Simulation summary

With LAK on r2SCAN geometries, we obtain for an In atom (bonded to 6 O; 3.61 Å from the defect) at an O vacancy (charge 0; the missing O was bonded to 2 In, 1 Ga and 1 Zn; nearest metals Ga at 1.6 Å, In at 1.9 Å, Zn at 2.0 Å, In at 2.3 Å and In at 3.6 Å) in amorphous InGaZnO₄ quenched at 270 K/ps (remark: such values missed their lab check, which had only other elements; a learned potential made the glass) a ¹¹⁵In NMR quadrupolar coupling parameter C_Q of 107 MHz. With ωB97M-V//r2SCAN+rVV10, we obtain for the reaction F* + aniline → NHPh* + HF on F-terminated amorphous SiO₂ (4.1 F nm⁻²) (1.45 nm² of surface per supercell) (remark: not checked against measurements; one patch of a glass that a learned potential made; the slab has a lower form) a final-state energy with products adsorbed, relative to reactants at infinite separation of 0.36 eV, a reaction energy between isolated reactants and isolated products of 0.67 eV, a reaction energy between isolated reactants and isolated products, surface annealed of 0.50 eV and an E_des of the gaseous product of 0.32 eV.